Computed values

HSE06 gives a vacant Al site near the interface of SiO2 on both polar faces of Al0.25Ga0.75N (0.6 Å into the Al0.25Ga0.75N from interface 1, the metal face, (0001), of Al0.25Ga0.75N against SiO2, at a site bonded to 3 N + 1 O) (remark: one site in one model; a broken-symmetry spin state; this method missed its lab check) an isotropic N-14 hyperfine coupling constant of the atom with the largest spin density, charge state 0 of -29.7 MHz.
r2SCAN on HSE06 geometries predicts that the Mg_Al-N_O complex in alpha-aluminum oxide (charge state 0, total spin 1, approximate point group C1) has a summed spin population Σρ(Al) of 0.01 electrons, a summed spin population Σρ(Mg) of 0.02 electrons, a summed spin population Σρ(N) of 1.53 electrons and a summed spin population Σρ(O) of 0.44 electrons.
r2SCAN gives tetragonal tin (Sn) (space group #141) (β-Sn structure, shear on the (010) plane in the [100] direction, all other stress components relaxed) a lowest vibrational frequency of a small supercell strained 14% in shear (rigid translations removed, imaginary shown as negative) of 0.95 THz.
HSE06 gives the N_O-Ti_Hf complex in monoclinic hafnia (space group #14) (charge +2, spin 1/2, on the O site with 3 Hf at a mean 2.08 Å, about C1 symmetry, nucleus: O with 3 Hf at 2.04 to 2.12 Å, 2.8 Å from the atom with the most spin) an oxygen-17 hyperfine interaction tensor eigenvalue closest to zero of -2.43 MHz, a ¹⁷O HFC principal value Aii (second largest in magnitude) of -2.47 MHz, a principal component of A(¹⁷O) with the largest absolute value of -11.5 MHz and a core-polarisation term of the isotropic ¹⁷O HFCC of 2.25 MHz.
transition-state theory on RPBE//r2SCAN+rVV10 predicts that the etch step CF3I(g) → CF3 (on 1 Ga) + I (on 1 Ga), where the CF3 is held only through its F, with no bond from its C to the surface (CF3I breaking its C-I bond) on unpassivated GaN(10-10) surface (cell area 0.99 nm²) (remark: not checked against measurements) has a log10 of the rate of passage through the TS in s⁻¹ per free site from the gas-phase reactant at 1 Torr and 250 °C of -8.2, a log10 of the rate of passage through the TS in s⁻¹ per free site from the gas-phase reactant at 1 Torr and 600 °C of -3.7, a log10 of the rate constant in s⁻¹ for reaction from the adsorbed state at 25 °C of -9.0, a log10 of the rate constant in s⁻¹ for reaction from the adsorbed state at 250 °C of 0.7 and a log10 of the rate constant in s⁻¹ for reaction from the adsorbed state at 600 °C of 5.9.
rev-vdW-DF2//r2SCAN+rVV10 gives the removal of one surface atom as Ir(g) on initially bare Ir(111), after adsorbing 11.8 O per nm² (0.76 nm² cell) (remark: not checked against measurements; a rebuilt layer, which a real surface needn't reach; an upper bound) an E_removal (easiest site found, any ligands from the surface) of 7.87 eV.
rev-vdW-DF2 predicts that the reaction Hf(NH2)(HF)F2* → Hf(NH2)F2* + HF* on Hf/N-terminated HfN(100) (remark: freeing the products takes more than this barrier; a reactant or product has no intact minimum) has a transition-state Hf–F bond length for the bond being broken of 2.60 Å, an imaginary frequency of the transition state (magnitude, rigid slab) of 47 cm^-1, a total net Bader charge of the adsorbed species in the TS geometry of -0.49 e and a ZPE correction to the forward barrier of 0.00 eV.
r2SCAN gives bromine trapped by the silicon vacancy in cubic cobalt monosilicide (CoSi) (space group #198) (Br with 7 Co and 6 Si neighbors, including Si vacancy formation, chemical potentials from gaseous Br2 for Br and the pure element for Si) (remark: not checked against measurements) an E_sol (no ZPE) of 5.65 eV and a zero-point-corrected energy of solution ΔE_sol of 5.67 eV.
transition-state theory on PBE0-D3(BJ) on r2SCAN+rVV10 geometries predicts that one H2O molecule in amorphous Si30B8O72 (borosilicate glass, 4 B : 15 Si) (remark: not checked against measurements; the glass is a bond-switching model; uncertain by an order of magnitude or more; a real film may be far more permeable; in some cells what the saddle joins is unconfirmed, or the barrier is only a lower bound for its path, or a lower path may be missing) has a log10 permeability in mol/(m s Pa) at 200 °C (dilute-gas limit, median of 5 cells) of -19.1, a log10 permeability in mol/(m s Pa) at 400 °C (dilute-gas limit, median of 5 cells) of -18.2 and a log10 permeability in mol/(m s Pa) at 900 °C (dilute-gas limit, median of 5 cells) of -17.1.
r2SCAN predicts that an La atom inserted into amorphous CaMgSi2O6 (EF − E_VBM = Eg/2) (remark: not checked against measurements; a learned potential made the glass) has a preferred charge state of 3 e.
r2SCAN on r2SCAN+rVV10 geometries gives an O atom (in ClOP; bonded to P; accepting 2 H bonds from O) of the adsorbed product of the step O-H* + O-POCl2* → (O)2POCl* + HCl (earlier: POCl3 binds at O-H and loses Cl as HCl) on a-SiO2 functionalized with OH at 4.1 groups/nm² (θ = 0.69 nm⁻²) (remark: one small patch, and a learned potential made the glass; the surface is metastable, as it has a lower form; the product may have lower forms) a ground-state q_Bader(O) of -1.46 e, a net Bader charge of the core-ionized oxygen atom, core-hole charge included of -0.81 e and a Bader electron gain ΔN of the adsorbate in response to core ionization (overestimates the transferred charge) of 0.21.
r2SCAN with a full core hole gives an O atom (neighbours Ga at 1.88 Å (which has 4 O), Ga at 1.95 Å (5 O), In at 2.09 Å (5 O)) in amorphous indium-gallium oxide (1:1 In:Ga) (quenched, defect-free, sample ID 5, 1 eV broadening applied, energy calibrant: measured ZnO peak) (remark: such values missed their lab check; a learned potential made the glass) an oxygen K-edge XAS onset (0.25 Mb cross-section threshold) of 532.24 eV, an O K-edge XAS centroid (528–548 eV) of 538.86 eV, a X-ray absorption peak energy Ep (O K edge, 1st of 3 peaks) of 534.2 eV, an O K-edge absorption peak energy (2nd of 3 peaks) of 538.3 eV and an O K-edge absorption peak energy (3rd of 3 peaks) of 540.6 eV.